First-principles data

Q: What does RPBE-D3//r2SCAN+rVV10 give for GaN(101̄0) with one OH on each top Ga and one H on each top N, with adsorbed CH₄ (molecularly adsorbed at 1.01 per nm²) (remark: not checked against measurements)?
A: The E_slab+ads − E_slab − E_ads,free is -0.20 eV.

Task: estimate the HSE06-D3(BJ)//r2SCAN+rVV10 result for the reaction Br* + H* → HBr(g) (recombinative desorption) at facing atoms of two dimer rows (Si-Br and Ge-H) on otherwise clean Si(001)-(2×1) (slab area 2.36 nm² per cell) (remark: its k-points omit Γ, so the gap may be too wide).
Answer: theoretical pre-reaction bandgap of the thin slab with surface states included 0.92 eV, E_HOMO (slab, vs. vacuum, before reaction) -5.40 eV and energy of the slab's lowest unoccupied state relative to the vacuum level before reaction -4.48 eV

Task: estimate the DD-PBE0 on HSE06 geometries result for substitutional W on the Hf site in ordered Hf₀.₅Zr₀.₅O₂ (#7) (polar orthorhombic phase, Hf and Zr in alternate (001) planes, charge 0, spin 1, about C1 symmetry, nucleus: Zr with 7 O at 2.04 to 2.26 Å, 3.44 Å from the atom with the most spin) (remark: hardly checked against measurements for such a metal; the isotropic part is numerically unsure by about 3 MHz; the isotropic part lacks core polarization).
Answer: ⁹¹Zr isotropic hyperfine coupling constant -6.83 MHz

Q: What does r2SCAN+rVV10 on rev-vdW-DF2 geometries give for an ordered monolayer of the amine C10H6F17N (R-NH2 → RNH2*, R = 1H,1H,2H,2H-perfluorodecyl) on clean Ti(0001) (remark: not checked against measurements; r2SCAN+rVV10's magnetism here may be an artefact; a small difference, which magnifies errors; at one density or more, without spin, though the layer may be magnetic)?
A: The ΔE_rxn per additional molecule for a coverage change from 2.25 to 2.69 nm⁻² (exothermic if negative) is -2.7 eV and the ΔE_rxn per additional molecule for a coverage change from 2.69 to 3.37 nm⁻² (exothermic if negative) is -1.7 eV.

Task: estimate the rev-vdW-DF2 result for SiHCl₃ on Co/Si-terminated CoSi(100) in the presence of preadsorbed chlorine (8.5 × 10¹⁴ atoms/cm²) (cell cross-section 1.17 nm^2) (remark: the surface itself rearranges).
Answer: r_max(Cl–Si), adsorbate-internal bonds 2.05 Å and r(Si–H) within the adsorbate 1.47 Å

Q: What does r2SCAN molecular dynamics give for the recoil ejection of AlCl from the surface of initially clean Al(111) with 14.5 Cl atoms added per nm² (kick along the outward normal to the group fragment of 1 Al and 1 Cl as a whole with ligands that it shared with its neighbours, which has 8 Al-Al and 1 Cl-Al bonds to the surface and whose Al lies 5.68 Å below the highest atom, 0.83 nm² cell at 0 K, one trajectory after a recoil of 11.31 eV)?
A: The PE gain (t = 8.97 fs) is 0.56 eV, the PE gain (t = 18.46 fs) is 1.99 eV, the PE gain (t = 28.52 fs) is 4.16 eV, the PE gain (t = 41.18 fs) is 5.55 eV, the PE gain (t = 59.81 fs) is 5.76 eV and the PE gain (t = 83.73 fs) is 6.27 eV.

Q: What does ωB97M-V/C-PCM//B3LYP-D4 give for the aqueous cleavage of the Si-C bond of SiF3-C≡CH (a cluster model of a low-k film, as made or after a plasma) by acid hydrolysis with H3O⁺ (3 added explicit waters, c(etchant) = 1 mol/L, associative path instead of the lowest path located) (remark: this method missed its lab check; probably too high, as the hydronium must stay beside the bond)?
A: The Δ‡G at 25 °C (greatest increase from the reactants or any preceding local minimum) is 138.5 kJ mol⁻¹.

Task: estimate the r2SCAN+rVV10 with HSE06 band edges + a hydrogenic model with r2SCAN's band mass result for an interstitial Ag atom in rhombohedral Bi₂Se₃ (remark: a lower state may be missing; spin-orbit coupling matters here, and is left out; less sure for a partly filled d or f shell; this method missed its lab check).
Answer: charge-state transition level (1+/0) referenced to the VBM 0.81 eV and charge-state transition level (1+/0) under the CBM 0.00 eV

Q: What does optB88-vdW//rev-vdW-DF2 give for the reaction cyclo[CCHCHCHCH]* → CHCHCHCHC* on Al/Cu-terminated θ-CuAl2(101) (remark: the same calculation in rev-vdW-DF2 missed its lab check)?
A: The E_a from the adsorbed reactant is 1.71 eV.

Task: estimate the r2SCAN+rVV10//rev-vdW-DF2 result for the surface reaction H₂O₂_ads → OOH_ads + H_ads on Ir(111) with 2.9 × 10¹⁴ cm⁻² of preadsorbed CH₂CHCH₂ (cell cross-section 1.03 nm^2) (remark: the same calculation in rev-vdW-DF2 missed its lab check on clean surfaces' barriers; an adsorbed state may be short-lived).
Answer: activation energy of the reverse reaction from the separately adsorbed products 0.78 eV

Task: estimate the TASK on r2SCAN geometries result for crystalline InGaZnO₄ (R3m) containing 7.7×10²⁰ cm⁻³ of substitutional I on 1.56% of the O positions (layered crystal, Ga and Zn never sharing a layer, neutral dopant supercell, site bonded to 1 Ga and 3 Zn, cell not relaxed after doping (undoped r2SCAN lattice), no spin-orbit) (remark: not checked against measurements).
Answer: penetration of the Fermi level into the rigid conduction band of the undoped host filled with as many electrons 0.918 eV and rigid-band density of states at the Fermi level of the undoped host at the same electron concentration 1.5e+21 per eV per cm³

Task: estimate the binary-encounter-Bethe (BEB) theory on G0W0 levels//ωB97X-D3(BJ) result for gaseous RhMeCl (name: chloro(methyl)rhodium) (remark: not checked against measurements).
Answer: total electron-impact ionization cross section at 70 eV 13.9 Å², total electron-impact ionization cross section at 100 eV 13.4 Å², total electron-impact ionization cross section at 200 eV 10.7 Å², total electron-impact ionization cross section at 500 eV 6.29 Å² and total electron-impact ionization cross section at 1000 eV 3.82 Å²